Calculated properties

anatase TiO₂ (space group #141), Ca(Ti) center by DD-RSH-CAM → distance from the Ca atom to its nearest neighbour, O (charge +2) 2.12 Å, displacement of the Ca atom from the lattice site (charge +2) 0.04 Å, distance from the Ca atom to its nearest neighbour, O (charge +1) 2.07 Å, displacement of the Ca atom from the lattice site (charge +1) 0.23 Å, distance from the Ca atom to its nearest neighbour, O (charge -1) 2.16 Å, displacement of the Ca atom from the lattice site (charge -1) 0.07 Å
C-type Y₂O₃, Ca(Y) center, Wyckoff 8a site, 6-fold coordinated by O, mean neighbour distance 2.28 Å by DD-RSH-CAM → distance from the Ca atom to its nearest neighbour, O (charge +2) 2.21 Å, displacement of the Ca atom from the lattice site (charge +2) 0.38 Å, distance from the Ca atom to its nearest neighbour, O (charge 0) 2.28 Å, displacement of the Ca atom from the lattice site (charge 0) 0.11 Å, distance from the Ca atom to its nearest neighbour, O (charge -1) 2.38 Å, displacement of the Ca atom from the lattice site (charge -1) 0.00 Å
monoclinic ZrO₂ (space group #14), Ca(Zr) center by HSE06 hybrid DFT (remark: this charge state isn't settled) → distance from the Ca atom to its nearest neighbour, O (charge +2) 2.18 Å, displacement of the Ca atom from the lattice site (charge +2) 0.16 Å, distance from the Ca atom to its nearest neighbour, O (charge +1) 2.22 Å, displacement of the Ca atom from the lattice site (charge +1) 0.28 Å, distance from the Ca atom to its nearest neighbour, O (charge 0) 2.23 Å, displacement of the Ca atom from the lattice site (charge 0) 0.17 Å
B-Nb₂O₅ (space group #15), Ca(Nb) center by r2SCAN meta-GGA → distance from the Ca atom to its nearest neighbour, O (charge -1) 2.14 Å, displacement of the Ca atom from the lattice site (charge -1) 0.30 Å, distance from the Ca atom to its nearest neighbour, O (charge -3) 2.16 Å, displacement of the Ca atom from the lattice site (charge -3) 0.09 Å
ordered inverse spinel Zn₂SnO₄ (space group #91), Ca(Zn) center, 4c Wyckoff site, 4 O neighbors, mean distance 1.99 Å by r2SCAN meta-GGA → distance from the Ca atom to its nearest neighbour, O (charge 0) 2.17 Å, displacement of the Ca atom from the lattice site (charge 0) 0.02 Å
bixbyite In₂O₃, Ca(In) center, Wyckoff 24d, CN = 6 (O), d_avg = 2.19 Å by r2SCAN meta-GGA (remark: this charge state isn't settled) → distance from the Ca atom to its nearest neighbour, O (charge +1) 2.25 Å, displacement of the Ca atom from the lattice site (charge +1) 0.20 Å